{"compound": "ordered Ba0.75Ca0.25Te", "space_group": "Cmmm", "system": "-1% (001) biaxial strain", "method": "HSE06 hybrid DFT", "calculated direct band gap [eV]": 2.235}
{"compound": "W6IrNi", "space_group": "Pm-3", "method": "MACE-MPA-0 (machine-learned potential)", "remark": "without LO-TO splitting", "ω_max(Γ) [cm^-1]": 164}
{"compound": "BaNiSn3", "space_group": "I4mm", "method": "LDA (VWN)", "average DOS within approximately ±0.2 eV of the Fermi level [states/eV per atom]": 0.378}
{"compound": "Sn2AlNbO6", "space_group": "Pmm2", "method": "DFT (PBEsol)", "remark": "doubtful: it relaxed to a cell whose proportions differ from the given one's by over 8%", "average electron effective mass [m_0]": 0.92}
{"compound": "InHfSb", "space_group": "P4/nmm", "method": "vdW-DF3-opt2", "cell volume per atom [Å³/atom]": 24}
{"compound": "KCaIrH6", "space_group": "F-43m", "method": "DFT (PBEsol)", "bulk modulus B_0 [GPa]": 41}
{"compound": "Nb2SiP", "space_group": "P4mm", "method": "HSE12s", "calculated E_g [eV]": 0.0}
{"compound": "Cd3ZnS4", "space_group": "R3m", "method": "DFT (PBEsol)", "mass density [g/cm3]": 4.717, "mean nearest-neighbour distance [Å]": 2.446, "cell parameter a [Å]": 4.030, "c-axis lattice parameter [Å]": 39.85, "mean distance d_avg of the 4 nearest atoms from the Cd site [Å]": 2.507}
{"compound": "KCaAs", "space_group": "P4/nmm", "method": "r2SCAN meta-GGA", "mass density [g/cm3]": 2.552, "mean nearest-neighbour distance [Å]": 3.072, "cell parameter a [Å]": 5.110, "c-axis lattice parameter [Å]": 7.679, "mean distance d_avg of the 5 nearest atoms from the As site [Å]": 3.024}
{"compound": "fcc titanium", "method": "r2SCAN meta-GGA", "average DOS within approximately ±0.4 eV of the Fermi level [states/eV per atom]": 1.538}
{"compound": "Ga3P2As", "space_group": "P3m1", "method": "WC", "calculated E_g [eV]": 1.1}
{"compound": "CrB4 (chromium tetraboride)", "space_group": "Immm", "method": "PET-OMAD-S (machine-learned potential)", "minimum optical phonon frequency ω_min at the Γ point (imaginary modes negative) [cm^-1]": 436.9}
{"compound": "LiHfPdGa", "space_group": "F-43m", "method": "PET-OMAD-S+D3(BJ) (machine-learned potential)", "minimum optical phonon frequency ω_min at the Γ point (imaginary modes negative) [cm^-1]": 165.0}
{"compound": "InSc2Hf", "space_group": "P4/mmm", "method": "DFT (PBEsol)", "C13 [GPa]": 70.01, "C33 [GPa]": 100.7, "C44 [GPa]": 80.31, "direction-averaged Drude plasma frequency [eV]": 3.790, "in-plane Drude plasma frequency [eV]": 4.241, "ħω_p,c [eV]": 2.670}
{"compound": "In2PbBr2I2", "space_group": "C2/m", "method": "r2SCAN meta-GGA", "calculated direct band gap [eV]": 1.961}
{"compound": "Zr2CSn", "space_group": "R-3m", "method": "r2SCAN meta-GGA", "average DOS within approximately ±0.2 eV of the Fermi level [states/eV per atom]": 0.474, "average electron speed at the Fermi level [10⁵ m/s]": 5.345, "direction-averaged Drude plasma frequency [eV]": 4.997, "in-plane Drude plasma frequency [eV]": 5.670, "ħω_p,c [eV]": 3.257, "ρ_0λ averaged over transport directions [10⁻¹⁶ Ω m²]": 12.63}
{"compound": "Ti4AuIn3", "space_group": "P4/mmm", "method": "SevenNet-l3i5 (machine-learned potential)", "enthalpy of formation [eV/atom]": -0.3}
{"compound": "Ca2TeF2", "space_group": "Fmmm", "method": "DFT-LDA", "calculated E_g [eV]": 1.6}
{"compound": "VRu2Mg", "space_group": "Fm-3m", "system": "pressure: 10 GPa", "method": "HISS+SOC", "calculated E_g [eV]": 0.0}
{"compound": "Mo2Ag2Cu", "space_group": "I4mm", "system": "+2.4% uniaxial strain along [001], other dimensions held", "method": "DFT (PBEsol)", "average DOS within approximately ±0.2 eV of the Fermi level [states/eV per atom]": 0.712, "energy relative to the unstrained structure [meV/atom]": 5.676, "uniaxial stress σ (positive in tension) [GPa]": 4.989}
{"compound": "Ba3SiS5", "space_group": "I4/mcm", "method": "r2SCAN+D3(BJ)", "ε_s": 14}
{"compound": "Be2Cd3SeS4", "space_group": "Cm", "method": "DFT (PBEsol)", "average electron effective mass [m_0]": 0.20}
{"compound": "Sc4TiVNi6", "space_group": "C2/m", "system": "fixed Sc4TiVPd6 cell", "method": "DFT (PBEsol)", "minimum optical phonon frequency ω_min at the Γ point (imaginary modes negative) [cm^-1]": -84.22}
{"compound": "ZrNbSiC", "space_group": "P-6m2", "method": "r2SCAN+SOC", "average DOS within approximately ±0.2 eV of the Fermi level [states/eV per atom]": 0.460}
{"compound": "ZnIn3PTe4", "space_group": "P1", "method": "r2SCAN meta-GGA", "cell volume per atom [Å³/atom]": 32}
{"compound": "Zr2SSeTe2", "space_group": "Pm", "method": "r2SCAN+D3(BJ)", "enthalpy of formation [eV/atom]": -1.4}
{"compound": "LaAuInGe2", "space_group": "I-4m2", "system": "fixed LaAuAgGe2 cell", "method": "HSE12", "calculated E_g [eV]": 0.0}
{"compound": "Ta4NbCN4", "space_group": "P3m1", "method": "r2SCAN meta-GGA", "ρ_ph(300 K) in the ab plane [uOhm cm]": 16.39, "ρ_ph(300 K) along c [uOhm cm]": 278.7, "EPC constant λ": 0.237, "electron MFP at 300 K [nm]": 10.07}
{"compound": "Ni2Al", "space_group": "Cmc21", "method": "rMS-RPBEl", "enthalpy of formation [eV/atom]": -0.3}
{"compound": "ordered ZnIn0.5Ga0.5", "space_group": "P4/mmm", "method": "DFT (PBEsol)", "minimum optical phonon frequency ω_min at the Γ point (imaginary modes negative) [cm^-1]": 18.97}
{"compound": "ordered MgSe0.5Te0.5", "space_group": "P3m1", "method": "GW (G₀W₀@PBEsol)", "calculated direct band gap [eV]": 3.027}
{"compound": "Zr2NiPb", "space_group": "P21/m", "method": "N12", "average DOS within approximately ±0.2 eV of the Fermi level [states/eV per atom]": 1.094}